PbScPuO6 (lead scandium plutonium oxide) (P-31c) / r²SCAN+U / electrons per atom (filled shells, Pu 6d): 1.6 / band centre from the valence band top (filled shells, Pu 6d): -3.75 eV / electrons per atom (filled shells, Pu 5f): 4.7 / band centre from the valence band top (filled shells, Pu 5f): -2.27 eV / electrons per atom (filled shells, O 2p): 4.6 / band centre from the valence band top (filled shells, O 2p): -2.56 eV
LaHTe (P-6m2) / r2SCAN / bulk over shear modulus: 1.43 / longitudinal sound speed: 4.38 km/s / transverse sound speed: 2.63 km/s / mean sound speed: 2.91 km/s / Debye temperature: 304 K / minimum lattice thermal conductivity: 0.66 W/(m K)
Rb2ZnU2S6 (rubidium zinc uranium sulfide) (C2/m) / r²SCAN+rVV10 / states at Fermi level with spin-orbit coupling: 0.19 per eV per atom
Li4Ra3As4 (Immm) / r²SCAN+rVV10 / nearest neighbours (As–As): 2.50 Å / nearest neighbours (Li–As): 2.83 Å / nearest neighbours (Li–Ra): 3.37 Å / nearest neighbours (Ra–As): 3.39 Å
HfNiPdIn (F-43m) / r2SCAN / volume: 16.4 Å³/atom
SrPtBr4 (I-4m2) / r²SCAN+rVV10 / volume: 32.3 Å³/atom
NdNi2As2 (I4/mmm) / r2SCAN / permittivity at 633 nm (ε1): -2.7 / permittivity at 633 nm (ε2): 14
ordered Ta0.75Nb0.25Zn2 (P3m1) / r2SCAN / nearest neighbours (Zn–Zn): 2.42 Å / nearest neighbours (Ta–Zn): 2.90 Å / nearest neighbours (Nb–Zn): 2.91 Å
PaSBr3 (C2/m) / r²SCAN+rVV10 / electron mass (along b): 10 m_e
beta-SnF2 (P212121) / r2SCAN / bulk modulus: 13 GPa; vs experiment: SnF2 (monoclinic, C2/c): bulk modulus = 17.19 GPa (single crystal, 293 K, adiabatic, Hill average of single-crystal constants, ultrasonic pulse)
CuB2S4O16 (P-1) / r2SCAN / electrons per atom (filled shells, O 2p): 4.8 / band centre from the valence band top (filled shells, O 2p): -3.70 eV
Rb2LiCrCl6 (rubidium lithium chromium chloride) (P-3m1) / r²SCAN + SOC / orbital moments (spins along [110], Cr): -0.017 μB / orbital moments (spins along [1 −1 0], Cr): -0.017 μB